{"compound": "amorphous Si2N2O", "system": "reaction Si-N + H2O → Si-OH + H-N of one molecule with one Si-N bond, at one 1.87 Å bond picked for a low product, with the attacked Si bonded to 1 O and 3 N, and the leaving N to 3 Si at angles of 89° and 153° to the bond, with the molecule beside it, before it reacts", "method": "r²SCAN+rVV10", "remark": "a learned potential made the glass", "distance from the attacked Si to the leaving N [Å]": 1.87, "distance from the attacked Si to the molecule's O [Å]": 4.05, "distance from the molecule's O to the transferred H [Å]": 0.98, "distance from the leaving N to the transferred H [Å]": 5.08}
{"compound": "a-SiBCN (8 at.% H, Si28B24N54C8H10 supercell)", "system": "reaction Si-N + H2O → Si-OH + H-N of one molecule with one Si-N bond, at one 1.86 Å bond picked for a low transition state, with the attacked Si bonded to 3 N and 1 C, and the leaving N to 3 Si at angles of 107° and 119° to the bond, with the molecule beside it, before it reacts", "method": "r²SCAN+rVV10", "remark": "the glass is a bond-switching model", "distance from the attacked Si to the leaving N [Å]": 1.93, "distance from the attacked Si to the molecule's O [Å]": 1.98, "distance from the molecule's O to the transferred H [Å]": 0.98, "distance from the leaving N to the transferred H [Å]": 2.02}
{"compound": "hydrogenated amorphous silicon carbonitride (SiCN:H) with 21% H (modelled as Si46N32C26H28)", "system": "reaction Si-N + HF → Si-F + H-N of one molecule with one Si-N bond, at one 1.77 Å bond picked for a low transition state, with the attacked Si bonded to 1 H and 3 N, and the leaving N to 3 Si at angles of 113° and 116° to the bond, with the molecule beside it, before it reacts", "method": "r²SCAN+rVV10", "remark": "the glass is a bond-switching model", "distance from the attacked Si to the leaving N [Å]": 1.80, "distance from the attacked Si to the molecule's F [Å]": 3.17, "distance from the molecule's F to the transferred H [Å]": 1.06, "distance from the leaving N to the transferred H [Å]": 1.37}
{"compound": "Hf2Si2O5N2 glass", "system": "reaction Si-N + NH3 → Si-NH2 + H-N of one molecule with one Si-N bond, at one 1.78 Å bond picked for a low transition state, with the attacked Si bonded to 2 O and 2 N, and the leaving N to 1 Si and 3 Hf at angles of 98°, 112° and 136° to the bond, in the product", "method": "r²SCAN+rVV10", "remark": "a learned potential made the glass; other bonds change too", "distance from the attacked Si to the leaving N [Å]": 3.27, "distance from the attacked Si to the molecule's N [Å]": 1.70, "distance from the molecule's N to the transferred H [Å]": 1.66, "distance from the leaving N to the transferred H [Å]": 1.07}
{"compound": "a-SiOCN (11 at.% H, Si40O40N18C10H14 supercell)", "system": "reaction Si-N + HF → Si-F + H-N of one molecule with one Si-N bond, at one 1.75 Å bond picked for a low product, with the attacked Si bonded to 2 O and 2 N, and the leaving N to 3 Si at angles of 125° and 126° to the bond, with the molecule beside it, before it reacts", "method": "r²SCAN+rVV10", "remark": "the glass is a bond-switching model", "distance from the attacked Si to the leaving N [Å]": 1.79, "distance from the attacked Si to the molecule's F [Å]": 3.20, "distance from the molecule's F to the transferred H [Å]": 0.97, "distance from the leaving N to the transferred H [Å]": 1.73}
{"compound": "Si3N4 glass", "system": "reaction Si-N + HCl → Si-Cl + H-N of one molecule with one Si-N bond, product of attack at the Si of one SiN4 unit, on a typical 1.8 Å bond whose leaving N was shared by 3 Si at 100° and 135° to it", "method": "r²SCAN+rVV10", "remark": "a learned potential made the glass; other bonds change too; the molecule splits at another bond first", "distance from the attacked Si to the leaving N [Å]": 3.61, "distance from the attacked Si to the molecule's Cl [Å]": 2.18, "distance from the molecule's Cl to the transferred H [Å]": 2.53, "distance from the leaving N to the transferred H [Å]": 1.02}
{"compound": "amorphous Si4O5N2", "system": "reaction Si-N + NH3 → Si-NH2 + H-N of one molecule with one Si-N bond, at one 1.71 Å bond picked as typical, with the attacked Si bonded to 4 N, and the leaving N to 3 Si at angles of 113° and 129° to the bond, with the molecule beside it, before it reacts", "method": "r²SCAN+rVV10", "remark": "a learned potential made the glass; other bonds change too", "distance from the attacked Si to the leaving N [Å]": 1.71, "distance from the attacked Si to the molecule's N [Å]": 3.19, "distance from the molecule's N to the transferred H [Å]": 1.02, "distance from the leaving N to the transferred H [Å]": 3.49}
{"compound": "Si36N22C28H54 model of a-SiCN:H at 39 at% H", "system": "reaction Si-N + NH3 → Si-NH2 + H-N of one molecule with one Si-N bond, at one 1.72 Å bond picked as typical, with the attacked Si bonded to 3 N and 1 C, and the leaving N to 1 H and 2 Si at angles of 118° and 128° to the bond, in the product", "method": "r²SCAN+rVV10", "remark": "the glass is a bond-switching model; other bonds change too", "distance from the attacked Si to the leaving N [Å]": 4.23, "distance from the attacked Si to the molecule's N [Å]": 1.79, "distance from the molecule's N to the transferred H [Å]": 2.54, "distance from the leaving N to the transferred H [Å]": 1.02}